bare TiN(100), reaction [C4H9S]* + MoCl5 → Cl* + [C4H9S]MoCl4* at a full inhibitor layer of butanethiol (bound by BuSH → C4H9S* + ½ H2; 5.6 per nm²), 1.78 nm² cell by rev-vdW-DF2//r2SCAN+rVV10 (remark: not checked against measurements; in the adsorbed product the ligand only bridges to the surface; other bonds change too; the reference layer relaxed to a lower form) → reaction energy to the adsorbed products, relative to the separated reactants 0.86 eV
the reaction Si2Cl6* → SiCl2SiCl3* + Cl* on Si-terminated NbSi2(10-12) by optB88-vdW//rev-vdW-DF2 (remark: not checked against measurements) → ΔE of reaction with adsorbates at infinite separation -1.23 eV
reaction chain-C6* → CCCCC* + C* on Ru/Si-terminated CsCl-type RuSi(110), chain-C6: a chain of bare carbon atoms by rev-vdW-DF2 (remark: not checked against measurements) → ΔE of reaction with adsorbates at infinite separation 0.64 eV
AlI + H → Al + HI (all species adsorbed on Cu(111)) by rev-vdW-DF2 (remark: this method puts whole depositions too far uphill) → ΔE of reaction with adsorbates at infinite separation 1.81 eV
amorphous SiO2 film surface with an areal OH density of 4.1/nm², reaction Ru(PhEt)(Et-chd) → Ru(PhEt)* + Et-chd (Ru(PhEt)(Et-chd) = (1-ethyl-1,4-cyclohexadiene)(ethylbenzene)ruthenium) at a full inhibitor layer of bis(dimethylamino)dimethylsilane (bound by SiMe2(NMe2)2 + H* → SiC4H12N* + C2H7N; 2.1 per nm²), less one molecule per cell,, A = 1.45 nm² per cell by rev-vdW-DF2//r2SCAN+rVV10 (remark: not checked against measurements; one patch of a glass that a learned potential made; other bonds change too; the reference layer relaxed to a lower form; the slab has a lower form) → reaction energy to the adsorbed products, relative to the separated reactants 1.07 eV, net reaction energy with reactants and products at infinite separation 2.53 eV
the reaction CHC* → C2* + H* on Ni/Si-terminated NiSi(111) by RPBE//rev-vdW-DF2 (remark: not checked against measurements) → ΔE of reaction with adsorbates at infinite separation 0.04 eV
clean Ru(0001) surface, reaction HexSH → C6H13S* + H* (by S-H scission; HexSH = hexanethiol), A = 1.01 nm² per cell by RPBE//r2SCAN+rVV10 (remark: not checked against measurements) → reaction energy to the adsorbed products, relative to the separated reactants -1.71 eV
the reaction SiF3I* → SiF3* + I* on Si/Ti-terminated C54-TiSi2(131) (axes a < b < c) by r2SCAN+rVV10//rev-vdW-DF2 (remark: not checked against measurements) → ΔE of reaction with adsorbates at infinite separation -2.02 eV
a-MoO3 with 4.1 OH/nm² (Mo native oxide model), reaction O-[C6H11]* + MoO2Cl2 → O-MoO2Cl* + [C6H11]Cl at a full inhibitor layer of 3-hexyne (bound by hexyne + H* → C6H11*; 2.7 per nm²), less one molecule per cell,, A = 1.46 nm² per cell by r2SCAN+rVV10 (remark: not checked against measurements; one patch of a glass that a learned potential made) → reaction energy to the adsorbed products, relative to the separated reactants -0.30 eV, net reaction energy with reactants and products at infinite separation 0.17 eV
cleavage of hydrogen from surface-bound CH3, with CH2 and H both staying adsorbed, on TaSi2(10-12) terminated by silicon by RPBE//rev-vdW-DF2 (remark: not checked against measurements; the surface itself rearranges) → ΔE of reaction with adsorbates at infinite separation 0.36 eV
Mo(CO)₃* → Mo(CO)₂* + CO* on Mo(321) by rev-vdW-DF2 (remark: this method puts whole depositions too far uphill) → ΔE of reaction with adsorbates at infinite separation -0.20 eV
amorphous HfO2 film surface with an areal OH density of 6.7/nm², reaction O-H* + Hf(NMe2)4 → O-Hf(NMe2)3* + HNMe2 (Hf(NMe2)4 = tetrakis(dimethylamido)hafnium) at a full inhibitor layer of trichloro(propyl)silane (bound by Si(nPr)Cl3 + H* → SiC3H7Cl2* + HCl; 2.5 per nm²), less one molecule per cell,, A = 1.19 nm² per cell by HSE06-D3(BJ)//r2SCAN+rVV10 (remark: not checked against measurements; a surface atom is drawn up, over an unknown barrier; one patch of a glass that a learned potential made) → reaction energy to the adsorbed products, relative to the separated reactants -1.26 eV, net reaction energy with reactants and products at infinite separation -0.55 eV
reaction chain-C6* → CCCCC* + C* on Si-terminated tetragonal MoSi2(112), chain-C6: a chain of bare carbon atoms by RPBE//rev-vdW-DF2 (remark: not checked against measurements; the surface itself rearranges) → ΔE of reaction with adsorbates at infinite separation 0.81 eV
clean TiC(100) surface, reaction SiMe3(NMe2) → SiMe3* + NMe2* (SiMe3(NMe2) = (dimethylamino)trimethylsilane), A = 1.21 nm² per cell by optB88-vdW//r2SCAN+rVV10 (remark: not checked against measurements) → annealed-surface reaction energy, separated reactants to adsorbed products -0.94 eV
bare W(110), reaction Hf(OiPr)4 → Hf(OiPr)3* + OiPr* (Hf(OiPr)4 = tetraisopropoxohafnium) at a full inhibitor layer of (dimethylamino)trimethylsilane (bound by SiMe3(NMe2) → SiC5H14N* + ½ H2; 2.0 per nm²), 1.48 nm² cell by optB88-vdW//r2SCAN+rVV10 (remark: not checked against measurements; a product has no bond to the surface, and might desorb; the inhibitors move aside, over an unknown barrier) → reaction energy to the adsorbed products, relative to the separated reactants 0.77 eV
the reaction CCCHCO* → CHCC* + CO* on Si-terminated CoSi2(111) by r2SCAN+rVV10//rev-vdW-DF2 (remark: not checked against measurements) → ΔE of reaction with adsorbates at infinite separation -0.44 eV
SiClCH3* dissociation to SiCH3* + Cl* at the (111) surface of iridium by RPBE//rev-vdW-DF2 (remark: not checked against measurements) → ΔE of reaction with adsorbates at infinite separation -0.12 eV
amorphous organosilicate dielectric (SiCOH) averaging 0.33 methyl groups per silicon atom (simulated as Si30C10O55H30), reaction Si-O + HF → Si-F + H-O of one molecule with one Si-O bond, for one 1.64 Å Si–O bond selected for low transition-state energy, attacked Si coordinated by 3 O and 1 C, leaving O by 2 Si, Si–O–Si angle 124° by PBE0-D3(BJ) on r2SCAN+rVV10 geometries (remark: the same calculation in r2SCAN+rVV10 missed its lab check on reaction energies; the glass is a bond-switching model) → product-state energy with the free molecule plus empty glass as the zero of energy (negative = more stable) -0.52 eV
decomposition CH3C(O)CHC(CH2)O* → CH2C(O)CHC(CH2)O* + H* over Si-terminated PtSi(011), indexed with b < a < c by rev-vdW-DF2 (remark: not checked against measurements) → ΔE of reaction with adsorbates at infinite separation -0.31 eV
Si(100)-(2×1), with one H on each dimer atom, reaction Ge2H6 → GeH2(GeH3)* + H* (opening one of the surface's Si-Si bonds), 1.18 nm² cell by optB88-vdW//r2SCAN+rVV10 (remark: not checked against measurements) → reaction energy to the adsorbed products, relative to the separated reactants -0.65 eV
ring cleavage of cyclo[C(CH)CCCHCH](a) to give CHCCHCHCC(a) on IrSi (Si-terminated (011) surface, cell edges b < a < c) by rev-vdW-DF2 (remark: not checked against measurements) → ΔE of reaction with adsorbates at infinite separation 1.27 eV
a-Si3N4 slab terminated by NH2 (4.3 nm⁻²) and NH (4.3 nm⁻²), reaction N-H* + SiH3Cl → N-SiH3* + HCl, A = 1.16 nm² per cell by optB88-vdW//r2SCAN+rVV10 (remark: not checked against measurements; its edge-sharing tetrahedra may be unusually reactive; one patch of a glass that a learned potential made; the slab has a lower form) → net reaction energy with reactants and products at infinite separation 0.12 eV
cyclo[C(CO)CHCHCHCH]* → cyclo[CCHCHCHCH]* + CO* on the Rh(211) surface by RPBE//rev-vdW-DF2 (remark: not checked against measurements) → ΔE of reaction with adsorbates at infinite separation -0.57 eV
Si36F8O68 model of FSG (SiOF) containing 7 atom % F, reaction Si-O + H2O → Si-OH + H-O of one molecule with one Si-O bond, 3 typical bonds, averaged by PBE0-D3(BJ) on r2SCAN+rVV10 geometries (remark: the same calculation in r2SCAN+rVV10 missed its lab check on reaction energies; the glass is a bond-switching model) → product-state energy with the free molecule plus empty glass as the zero of energy (negative = more stable) 0.41 eV